Within PET-MAD-S 1.6 (machine-learned potential), Cu4In3GaO8 in P-3m1 is found to have a frequency of the lowest Γ-point optical mode (negative values denote imaginary frequencies) of 24.59 cm^-1, an orientation-averaged phonon thermal conductivity at 300 K of 7.006 W/m-K, a basal-plane (⊥ c) lattice thermal conductivity at T = 300 K of 5.623 W/m-K, a c-axis lattice thermal conductivity at 300 K of 9.772 W/m-K and an orientation-averaged phonon thermal conductivity at 300 K for isotopically pure material of 7.045 W/m-K.
IrLiSe₂ in R-3m (+3% biaxial strain in the (11-20) plane) was studied in r2SCAN, where its frequency of the lowest Γ-point optical mode (negative values denote imaginary frequencies) equals -77.05 cm^-1.
Within LDA, Ca₂SeTe in P-6m2 is found to have a frequency of the lowest Γ-point optical mode (negative values denote imaginary frequencies) of 67.37 cm^-1.
Within r2SCAN+rVV10, SnO in Pmn21 (+1.2% shear strain between [100] and [001]) is found to have a frequency of the lowest Γ-point optical mode (negative values denote imaginary frequencies) of 103.1 cm^-1.
Within r2SCAN, Al₄P₃Sb in I-42m is found to have a frequency of the lowest Γ-point optical mode (negative values denote imaginary frequencies) of 116.3 cm^-1, an orientation-averaged phonon thermal conductivity at 300 K of 31.67 W/m-K, a basal-plane (⊥ c) lattice thermal conductivity at T = 300 K of 33.06 W/m-K, a c-axis lattice thermal conductivity at 300 K of 28.88 W/m-K and an orientation-averaged phonon thermal conductivity at 300 K for isotopically pure material of 32.18 W/m-K.
AlCsC₂S₆ in R-3 was studied in PBEsol, where its frequency of the lowest Γ-point optical mode (negative values denote imaginary frequencies) equals 32.26 cm^-1.
L12 Al₃Ti in Pm-3m (+0.5% biaxial strain in the (001) plane) was studied in HSE03, where its frequency of the lowest Γ-point optical mode (negative values denote imaginary frequencies) equals 261.4 cm^-1.
Within PET-OMAD-S (machine-learned potential), NbZrAs in I4/mmm (-0.8% biaxial strain in the (001) plane) is found to have a frequency of the lowest Γ-point optical mode (negative values denote imaginary frequencies) of 96.76 cm^-1.
Within rVV10, Hf2S3Se in Pm is found to have a frequency of the lowest Γ-point optical mode (negative values denote imaginary frequencies) of 53.80 cm^-1.
Within PBEsol, SiO₂ in C2 (-1.6% biaxial strain in the (010) plane) is found to have a frequency of the lowest Γ-point optical mode (negative values denote imaginary frequencies) of 38.09 cm^-1.
Within HSEsol, VReB₂ in Amm2 is found to have a frequency of the lowest Γ-point optical mode (negative values denote imaginary frequencies) of 244.8 cm^-1.
CaHfGa in P4/nmm was studied in PET-MAD-S 1.6 (machine-learned potential), where its frequency of the lowest Γ-point optical mode (negative values denote imaginary frequencies) equals 59.56 cm^-1.
NiTiAs in P6₃/mmc (on the lattice of HfNiAs) was studied in r2SCAN, where its frequency of the lowest Γ-point optical mode (negative values denote imaginary frequencies) equals -35.99 cm^-1.
Within PBEsol, Nb3Mo3IrAl in R3 is found to have a frequency of the lowest Γ-point optical mode (negative values denote imaginary frequencies) of 107.7 cm^-1.
ZnTe in P6₃mc (at 2 GPa) was studied in PBEsol, where its frequency of the lowest Γ-point optical mode (negative values denote imaginary frequencies) equals 25.35 cm^-1.
Within PBEsol, Co₃ZrB in Pm-3m (on the lattice of ZrRh3B) is found to have a frequency of the lowest Γ-point optical mode (negative values denote imaginary frequencies) of 96.09 cm^-1.